First-principles data

Crystal	System	Theory	Remark	Result
outward chlorine transport at the (110)-oriented rhodium surface	1.6 Cl nm⁻², emergence from the most stable subsurface site (2.15–4.3 Å deep) to the most stable surface site	RPBE + harmonic transition-state theory on rescaled rev-vdW-DF2 geometries and vibrations	not checked against measurements; metastable, as a structure with a displaced host atom lies over 1 eV lower; a lower route may have been missed	log₁₀[k(200 °C)/s⁻¹] 10.7; log₁₀[k(300 °C)/s⁻¹] 11.1; log₁₀[k(400 °C)/s⁻¹] 11.4
phosphosilicate glass (P/Si molar ratio 0.125, simulated as Si₃₂P₄O₇₄)	reaction P-O + HBr → P-Br + H-O of one molecule with one P-O bond, one 1.58 Å P–O bond picked for a low transition state and a low product, attacked P bonded to 4 O, leaving O bonded to 1 P and 1 Si at 143° to the bond	transition-state theory on r²SCAN+rVV10	not checked against measurements; the glass is a bond-switching model; other bonds change too; may be several orders of magnitude too high; the highest of 2 saddles; a higher saddle may lie on the way; no tunnelling or back reaction	common logarithm of the rate constant in s⁻¹ at T = 25 °C, given a molecule neighboring the bond -8.6
outward transport of fluorine atoms at the TaSi₂ (10-12) facet terminated by silicon	F coverage 4.9 atoms/nm² (5 per cell), most weakly bound atom moving from its most stable subsurface site (depth ≤ 2.15 Å) to its most stable surface site, the rest staying adsorbed	rev-vdW-DF2 + harmonic transition-state theory	not checked against measurements; a host atom moved far off its site	log₁₀[k(200 °C)/s⁻¹] 9.2; log₁₀[k(300 °C)/s⁻¹] 9.8; log₁₀[k(400 °C)/s⁻¹] 10.3
outward oxygen transport at the (0001)-oriented ruthenium surface	weakest-bound of 9 O adatoms per supercell (15.7 atoms/nm²), from its preferred site 2.15 to 4.3 Å below the surface to its preferred subsurface site in the top 2.15 Å, others still adsorbed	BEEF-vdW + harmonic transition-state theory on rescaled rev-vdW-DF2 geometries and vibrations	not checked against measurements	log₁₀[k(200 °C)/s⁻¹] 0.9; log₁₀[k(300 °C)/s⁻¹] 3.1; log₁₀[k(400 °C)/s⁻¹] 4.6
outward H migration at the Si-terminated MoSi₂(10-11) surface (hexagonal phase)	θ_H = 1.4 nm⁻², IS: lowest subsurface minimum at depth ≤ 2.15 Å, FS: lowest on-surface minimum, tunneling factor omitted	rev-vdW-DF2 + harmonic transition-state theory	not checked against measurements; almost no barrier, so only a formal rate	log₁₀[k(200 °C)/s⁻¹] 13.0; log₁₀[k(300 °C)/s⁻¹] 13.1; log₁₀[k(400 °C)/s⁻¹] 13.1
the gas-phase reaction CH2CCHNH2 → CHCCHNH + H2	-	transition-state theory on r²SCAN-D4//PBE0-D3(BJ) with Lindemann falloff	the same calculation in ωB97M-V missed its lab check on main-group rates	lg(k/s⁻¹) at 300 °C in 100 Pa of N₂ -12.9
inward diffusion of N at the Ni/Si-terminated NiSi(010) surface	axes b < a < c, 1.7 N atoms/nm², from its most stable site on the surface to that up to 2.15 Å deep	RPBE + harmonic transition-state theory on rescaled rev-vdW-DF2 geometries and vibrations	not checked against measurements; a whole plane shifted sideways, so it may depend on the slab's size	log₁₀[k(200 °C)/s⁻¹] -9.8; log₁₀[k(300 °C)/s⁻¹] -5.8; log₁₀[k(400 °C)/s⁻¹] -3.0
N migration (inward) at ZrSi₂(021) (Si termination)	axes c < a < b, the most weakly bound atom of an adsorbed layer of 9.8 N atoms/nm² (6 per cell), with the others left on the surface, from its most stable site up to 2.58 Å deep to that 2.58 to 5.16 Å deep	RPBE + harmonic transition-state theory on rescaled rev-vdW-DF2 geometries and vibrations	not checked against measurements; the layer reconstructs the surface, and other reconstructions may be lower; metastable, as a structure with one of the layer's atoms under the surface lies lower	log₁₀[k(200 °C)/s⁻¹] -10.8; log₁₀[k(300 °C)/s⁻¹] -6.6; log₁₀[k(400 °C)/s⁻¹] -3.7
organosilicate glass (SiCOH) with CH3/Si = 1 (Si₂₂C₂₂O₃₃H₆₆ model)	reaction Si-O + CH3OH → Si-OCH3 + H-O of one molecule with one Si-O bond, for one representative 1.63 Å Si–O bond, attacked Si coordinated by 3 O and 1 C, leaving O by 2 Si, Si–O–Si angle 148°	transition-state theory on r²SCAN+rVV10	not checked against measurements; the glass is a bond-switching model; may be several orders of magnitude too high; no tunnelling or back reaction	common logarithm of the rate constant in s⁻¹ at T = 25 °C, given a molecule neighboring the bond -17.8; log10 of the rate in s⁻¹, normalized per bond, at the equilibrium gas loading for 1 bar and 25 °C -21.0
outward diffusion of N at the Mo(100) surface	the most weakly bound atom of an adsorbed layer of 5.0 N atoms/nm² (4 per cell), with the others left on the surface, from its most stable site up to 2.15 Å deep to that on the surface	rev-vdW-DF2 + harmonic transition-state theory	not checked against measurements	log₁₀[k(200 °C)/s⁻¹] 11.6; log₁₀[k(300 °C)/s⁻¹] 11.9; log₁₀[k(400 °C)/s⁻¹] 12.0
borophosphosilicate glass with a 3:2:14 molar ratio of boron to phosphorus to silicon (model composition Si₂₈B₆P₄O₇₅)	reaction Si-O + CH3OH → Si-OCH3 + H-O of one molecule with one Si-O bond, at one 1.63 Å bond in a linkage with Si–O–P angle 151°, chosen for a low saddle-point energy, nearest neighbours 4 O for the attacked Si and 1 P plus 1 Si for the leaving O	transition-state theory on r²SCAN+rVV10	not checked against measurements; the glass is a bond-switching model; may be several orders of magnitude too high; rough, as the saddle's unstable mode wasn't resolved; no tunnelling or back reaction	common logarithm of the rate constant in s⁻¹ at T = 25 °C, given a molecule neighboring the bond -1.8; log10 of the rate in s⁻¹, normalized per bond, at the equilibrium gas loading for 1 bar and 25 °C -1.8
HfSiO₄ (amorphous)	reaction Si-O + NH3 → Si-NH2 + H-O of one molecule with one Si-O bond, one site chosen for a low-lying TS, d(Si–O) = 1.6 Å, ∠Si–O–Si = 130°, 4 O on the attacked Si, 2 Si on the leaving O	transition-state theory on r²SCAN+rVV10	not checked against measurements; a learned potential made the glass; other bonds change too; the search is unsure in glasses with a metal; includes the molecule's move from another atom, where it may react more easily; the attacked bond doesn't fully break; no tunnelling or back reaction	common logarithm of the rate constant in s⁻¹ at T = 400 °C, given a molecule neighboring the bond 2.7; common logarithm of the rate constant in s⁻¹ at T = 900 °C, given a molecule neighboring the bond 7.2
outward migration of sulfur at the Ir(211) stepped surface	1.4 S/nm², subsurface (≤ 2.15 Å deep) → surface, most stable site of each	rev-vdW-DF2 + harmonic transition-state theory	not checked against measurements; a host atom moved far off its site; the saddle leads to a state with a displaced host atom	log₁₀[k(200 °C)/s⁻¹] 12.0; log₁₀[k(300 °C)/s⁻¹] 12.2; log₁₀[k(400 °C)/s⁻¹] 12.4
amorphous Al2SiO5	reaction Al-O + NH3 → Al-NH2 + H-O of one molecule with one Al-O bond, at one 1.7 Å bond picked for a low transition state, with the attacked Al bonded to 4 O, and the leaving O to 2 Al at an angle of 126° to the bond	transition-state theory on r²SCAN+rVV10	not checked against measurements; a learned potential made the glass; other bonds change too; the search is unsure in glasses with a metal; includes the molecule's move from another atom, where it may react more easily; the attacked bond doesn't fully break; no tunnelling or back reaction	common logarithm of the rate constant in s⁻¹ at T = 400 °C, given a molecule neighboring the bond 8.6; common logarithm of the rate constant in s⁻¹ at T = 900 °C, given a molecule neighboring the bond 10.6
inward B diffusion step at the Ti₅Si₃(0001) surface terminated by Si and Ti	2.1 × 10¹⁴ B atoms/cm², migration from the most favorable site no deeper than 2.15 Å to the most favorable one 2.15–4.3 Å deep	r²SCAN+rVV10 + harmonic transition-state theory on rescaled rev-vdW-DF2 geometries and vibrations	not checked against measurements; the slab may have a lower magnetic state	log₁₀[k(200 °C)/s⁻¹] -25.6; log₁₀[k(300 °C)/s⁻¹] -18.8; log₁₀[k(400 °C)/s⁻¹] -14.1
outward diffusion of H at the ferromagnetic Ni(111) surface	the most weakly bound atom of an adsorbed layer of 10.5 H atoms/nm² (5 per cell), with the others left on the surface, from its most stable site up to 2.15 Å deep to that on the surface, no tunneling	r²SCAN+rVV10 + harmonic transition-state theory on rescaled rev-vdW-DF2 geometries and vibrations	not checked against measurements	log₁₀[k(200 °C)/s⁻¹] 9.9; log₁₀[k(300 °C)/s⁻¹] 10.4; log₁₀[k(400 °C)/s⁻¹] 10.8
Si₂N₂O (amorphous)	reaction Si-N + CH3OH → Si-OCH3 + H-N of one molecule with one Si-N bond, for one typical Si–N bond of length 1.69 Å, Si bound to 1 O and 3 N, departing N bound to 3 Si, Si–N–Si angles of 90° and 156° to this bond	transition-state theory on r²SCAN+rVV10	not checked against measurements; a learned potential made the glass; other bonds change too; may be several orders of magnitude too high; includes the molecule's move from another atom, where it may react more easily; the attacked bond doesn't fully break; no tunnelling or back reaction	common logarithm of the rate constant in s⁻¹ at T = 25 °C, given a molecule neighboring the bond -14.3
LaAlO₃ (amorphous)	reaction Al-O + H2O → Al-OH + H-O of one molecule with one Al-O bond, one typical site, d(Al–O) = 1.75 Å, ∠Al–O–X = 85°, 121° and 126° to this bond, attacked Al coordination 4 O, leaving O coordination 2 Al + 2 La	transition-state theory on r²SCAN+rVV10	not checked against measurements; a learned potential made the glass; other bonds change too; may be several orders of magnitude too high; the search is unsure in glasses with a metal; includes the molecule's move from another atom, where it may react more easily; no tunnelling or back reaction	common logarithm of the rate constant in s⁻¹ at T = 25 °C, given a molecule neighboring the bond 2.1
outward boron transport at the (100)-oriented tungsten surface	1.2 B atoms/nm², from the lowest-energy site at a depth of 2.15–4.3 Å to the lowest-energy site within 2.15 Å below the surface	BEEF-vdW + harmonic transition-state theory on rescaled rev-vdW-DF2 geometries and vibrations	not checked against measurements; a lower route may have been missed	log₁₀[k(200 °C)/s⁻¹] -6.1; log₁₀[k(300 °C)/s⁻¹] -2.7; log₁₀[k(400 °C)/s⁻¹] -0.3
amorphous Ta3N5	reaction Ta-N + NH3 → Ta-NH2 + H-N of one molecule with one Ta-N bond, at one 2.06 Å bond picked as typical, with the attacked Ta bonded to 5 N, and the leaving N to 4 Ta at angles of 100°, 112° and 134° to the bond	transition-state theory on r²SCAN+rVV10	not checked against measurements; a learned potential made the glass; other bonds change too; the search is unsure in glasses with a metal; includes the molecule's move from another atom, where it may react more easily; the attacked bond doesn't fully break; no tunnelling or back reaction	common logarithm of the rate constant in s⁻¹ at T = 400 °C, given a molecule neighboring the bond 2.2; common logarithm of the rate constant in s⁻¹ at T = 900 °C, given a molecule neighboring the bond 6.9
amorphous ZnSnO3	reaction Zn-O + NH3 → Zn-NH2 + H-O of one molecule with one Zn-O bond, at one 1.92 Å bond picked for a low transition state, with the attacked Zn bonded to 4 O, and the leaving O to 2 Zn and 1 Sn at angles of 123° and 125° to the bond	transition-state theory on r²SCAN+rVV10	not checked against measurements; a learned potential made the glass; other bonds change too; the search is unsure in glasses with a metal; includes the molecule's move from another atom, where it may react more easily; rough, as the saddle's unstable mode wasn't resolved; the attacked bond doesn't fully break; no tunnelling or back reaction	common logarithm of the rate constant in s⁻¹ at T = 400 °C, given a molecule neighboring the bond 7.9; common logarithm of the rate constant in s⁻¹ at T = 900 °C, given a molecule neighboring the bond 10.2
amorphous La2Si2O7	reaction La-O + NH3 → La-NH2 + H-O of one molecule with one La-O bond, at one 2.16 Å bond picked for a low transition state and for a low product, with the attacked La bonded to 6 O, and the leaving O to 3 La at angles of 127° and 138° to the bond	transition-state theory on r²SCAN+rVV10	not checked against measurements; a learned potential made the glass; the search is unsure in glasses with a metal; rough, as the saddle's unstable mode wasn't resolved; the attacked bond doesn't fully break; no tunnelling or back reaction	common logarithm of the rate constant in s⁻¹ at T = 400 °C, given a molecule neighboring the bond 5.7; log10 of the rate in s⁻¹, normalized per bond, at the equilibrium gas loading for 1 bar and 400 °C 5.5; common logarithm of the rate constant in s⁻¹ at T = 900 °C, given a molecule neighboring the bond 8.8; log10 of the rate in s⁻¹, normalized per bond, at the equilibrium gas loading for 1 bar and 900 °C 5.7
outward transport of oxygen atoms at the ScSi (010) facet terminated by scandium	axis convention c < a < b, Γ_O = 10.3 nm⁻² (6 atoms per cell), only the most weakly bound adatom moves, most stable site 2.15–4.3 Å deep → most stable site 0–2.15 Å deep	r²SCAN+rVV10 + harmonic transition-state theory on rescaled rev-vdW-DF2 geometries and vibrations	not checked against measurements; a whole plane shifted sideways, so it may depend on the slab's size; the saddle leads to a state with a displaced host atom	log₁₀[k(200 °C)/s⁻¹] 2.8; log₁₀[k(300 °C)/s⁻¹] 4.5; log₁₀[k(400 °C)/s⁻¹] 5.8
amorphous SiO2 with one OH group to six Si (modelled as Si36O75H6)	reaction Si-OH + HBr → Si-Br + H2O of one molecule with one Si-OH bond, at one 1.61 Å bond picked as typical, with the attacked Si bonded to 4 O, and the leaving O to 1 H and 1 Si at an angle of 120° to the bond	transition-state theory on r²SCAN+rVV10	not checked against measurements; the glass is a bond-switching model; may be several orders of magnitude too high; rough, as the saddle's unstable mode wasn't resolved; leaves out any barrier to the bond's final parting; no tunnelling or back reaction	common logarithm of the rate constant in s⁻¹ at T = 25 °C, given a molecule neighboring the bond 9.9; log10 of the rate in s⁻¹, normalized per bond, at the equilibrium gas loading for 1 bar and 25 °C -12.1
amorphous CaMgSi2O6	reaction Ca-O + NH3 → Ca-NH2 + H-O of one molecule with one Ca-O bond, at one 2.41 Å bond picked as typical, with the attacked Ca bonded to 7 O, and the leaving O to 1 Si and 3 Ca at angles of 98°, 101° and 161° to the bond	transition-state theory on r²SCAN+rVV10	not checked against measurements; a learned potential made the glass; other bonds change too; may be several orders of magnitude too high; the search is unsure in glasses with a metal; the attacked bond doesn't fully break; no tunnelling or back reaction	common logarithm of the rate constant in s⁻¹ at T = 25 °C, given a molecule neighboring the bond -10.0
outward diffusion of F at the Si-terminated PtSi(011) surface	axes b < a < c, 1.3 F atoms/nm², from its most stable site up to 2.37 Å deep to that on the surface	BEEF-vdW + harmonic transition-state theory on rescaled rev-vdW-DF2 geometries and vibrations	not checked against measurements; the saddle leads to a state with a displaced host atom	log₁₀[k(200 °C)/s⁻¹] 0.1; log₁₀[k(300 °C)/s⁻¹] 2.3; log₁₀[k(400 °C)/s⁻¹] 3.8
gas-phase reaction CH3CH2NH2 → C2H4 + NH3	-	transition-state theory on CCSD(T)//PBE0-D3(BJ) with Lindemann falloff	the same calculation in ωB97M-V missed its lab check on main-group rates	lg(k/s⁻¹) at 300 °C in 100 Pa of N₂ -12.7
GeSe₂ (amorphous)	reaction Ge-Se + NH3 → Ge-NH2 + H-Se of one molecule with one Ge-Se bond, at one 2.4 Å bond picked for a low product, with the attacked Ge bonded to 4 Se, and the leaving Se to 1 Se and 1 Ge at an angle of 108° to the bond	transition-state theory on r²SCAN+rVV10	not checked against measurements; a learned potential made the glass; may be several orders of magnitude too high; the highest of 2 saddles; a higher saddle may lie on the way; no tunnelling or back reaction	common logarithm of the rate constant in s⁻¹ at T = 25 °C, given a molecule neighboring the bond 8.6; log10 of the rate in s⁻¹, normalized per bond, at the equilibrium gas loading for 1 bar and 25 °C -5.5
outward hydrogen transport at the (100)-oriented copper surface	most weakly held atom of an adsorbed H layer, 15.4 atoms per nm² (9 per cell), remainder left on the surface, deeper minimum (2.15–4.3 Å) to shallower minimum (≤ 2.15 Å), both lowest-energy sites, tunneling ignored	r²SCAN+rVV10 + harmonic transition-state theory on rescaled rev-vdW-DF2 geometries and vibrations	not checked against measurements; metastable, as a structure with another adatom moved lies lower; the saddle leads to a state with another adatom moved	log₁₀[k(200 °C)/s⁻¹] 9.2; log₁₀[k(300 °C)/s⁻¹] 9.9; log₁₀[k(400 °C)/s⁻¹] 10.3
outward diffusion of C at the ferromagnetic Co(0001) surface	2.1 C atoms/nm², from its most stable site up to 2.15 Å deep to that on the surface	BEEF-vdW + harmonic transition-state theory on rescaled rev-vdW-DF2 geometries and vibrations	the same calculation in rev-vdW-DF2 missed its lab check	log₁₀[k(200 °C)/s⁻¹] 2.5; log₁₀[k(300 °C)/s⁻¹] 4.3; log₁₀[k(400 °C)/s⁻¹] 5.6
BSG oxide with a 4:15 B-to-Si atomic ratio (simulation cell Si₃₀B₈O₇₂)	reaction B-O + H2 → B-H + H-O of one molecule with one B-O bond, one typical site, d(B–O) = 1.36 Å, ∠B–O–Si = 125°, attacked B coordination 3 O, leaving O coordination 1 B + 1 Si	transition-state theory on r²SCAN+rVV10	not checked against measurements; the glass is a bond-switching model; may be several orders of magnitude too high; the attacked bond doesn't fully break; no tunnelling or back reaction	common logarithm of the rate constant in s⁻¹ at T = 25 °C, given a molecule neighboring the bond -28.1; log10 of the rate in s⁻¹, normalized per bond, at the equilibrium gas loading for 1 bar and 25 °C -29.6
In₂O₃ (amorphous)	reaction In-O + NH3 → In-NH2 + H-O of one molecule with one In-O bond, one In–O bond (2.21 Å, chosen for a low saddle-point energy), In under attack 5-fold coordinated by O, leaving O 4-fold by In at 86°, 94° and 146° to the bond	transition-state theory on r²SCAN+rVV10	not checked against measurements; a learned potential made the glass; other bonds change too; may be several orders of magnitude too high; the search is unsure in glasses with a metal; no tunnelling or back reaction	common logarithm of the rate constant in s⁻¹ at T = 25 °C, given a molecule neighboring the bond 8.4